Simulation summary

crystal; space group; functional; result
sodium nickel vanadium fluoride (Na2NiVF7); Imma, no. 74; r2SCAN+U; "site moments (Ni) 1.74 μB; site moments (V) -1.53 μB"
NaTl2CrF6; Fm-3m; r2SCAN+U; site moments (Cr) 2.41 μB
barium yttrium iridium oxide (Ba3YIr2O9); P-3m1, no. 164; r2SCAN; site moments (Ir) 0.65 μB
strontium copper platinum oxide (Sr2CuPtO6); R-3, no. 148; r2SCAN; "site moments (Cu) 0.84 μB; site moments (Pt) 0.47 μB; site moments (O) 0.24 μB"
strontium zinc palladium fluoride (SrZnPdF6); P312, no. 149; r2SCAN; "site moments (Pd) 1.43 μB; site moments (F) 0.07 μB"
Br1 Cl8 Np2; C2/m, no. 12; r2SCAN+rVV10; "site moments (Np) 2.53 μB; site moments (Br) -0.08 μB"
thallium vanadium iodide (TlVI4); P-1, no. 2; r2SCAN+U+rVV10; site moments (V) 2.10 μB
Co8Zn intermetallic; I4/mmm, no. 139; r2SCAN; site moments (Zn) -0.06 μB
Sc4Zr intermetallic; I4/m, no. 87; r2SCAN; "site moments (Sc) 0.11 μB; site moments (Zr) -0.38 μB"
C17H13ClCuN4O4; P-1, no. 2; r2SCAN+rVV10; site moments (Cu) 0.65 μB
rubidium copper fluoride (Rb3Cu2F6); I4/mmm, no. 139; r2SCAN; site moments (Cu) 0.43 μB
La6Co13Sn intermetallic; I4/mcm, no. 140; r2SCAN; site moments (Sn) -0.04 μB
AmCm3V4O16; C222, no. 21; r2SCAN; site moments (Am) -5.43 μB
MnNiCuAl intermetallic; F-43m, no. 216; r2SCAN; "site moments (Mn) 3.67 μB; site moments (Ni) 0.40 μB; site moments (Cu) 0.06 μB; site moments (Al) -0.06 μB"
lithium iron tungsten oxide (Li4FeW3O12); P2, no. 3; r2SCAN+U; site moments (Fe) 3.43 μB
TaMo2Te2Se4; P3m1; r2SCAN+rVV10; site moments (Ta) 0.27 μB
nickel iridium fluoride (NiIrF6); R-3, no. 148; r2SCAN+U; "site moments (Ni) 1.75 μB; site moments (Ir) 0.54 μB; site moments (F) 0.07 μB"
C26H30N2NiO4P2S4; P-1, no. 2; r2SCAN+rVV10; "site moments (N) 0.03 μB; site moments (Ni) 1.49 μB"
FeRhPt2 intermetallic; I4/mmm, no. 139; r2SCAN; "site moments (Fe) 3.44 μB; site moments (Rh) 0.99 μB; site moments (Pt) 0.44 μB"
yttrium neptunium plutonium oxide (Y2NpPuO8); P-1, no. 2; r2SCAN+U; "site moments (Np) 1.83 μB; site moments (Pu) 2.92 μB"
Mg1 O12 P3 Sn1 Ti1; R3c, no. 161; r2SCAN+U; site moments (Ti) 0.71 μB
nickel rhodium germanide (Ni5RhGe2); Pbam, no. 55; r2SCAN; site moments (Rh) 0.12 μB
barium plutonium americium oxide (Ba2PuAmO6); Immm, no. 71; r2SCAN+U; "site moments (Pu) 3.49 μB; site moments (Am) 4.59 μB"
Sc2FeCu; P4/mmm; r2SCAN; "site moments (Sc) -0.29 μB; site moments (Fe) 2.38 μB"